* nitrogen atom on ruthenium (0001) at a MeCp precoverage of 1.9 per nm², surface cell area 1.59 nm²: optB88-vdW//rev-vdW-DF2 (remark: the same calculation in rev-vdW-DF2 missed its lab check on clean surfaces) formation energy relative to NH3(g) and H2(g) -0.40 eV
* C(ads) on Ir(111) predosed with O to 9.7 atoms per nm², surface cell area 1.03 nm²: optB88-vdW//rev-vdW-DF2 (remark: the same calculation in rev-vdW-DF2 missed its lab check on clean surfaces; the layer rearranges into a higher form than its reference, and a lower one may exist; the search may have missed a lower arrangement of the layer) formation energy relative to CH4(g) and H2(g) 3.20 eV, change in E_ads with respect to the pristine surface (positive = less strongly bound) 1.74 eV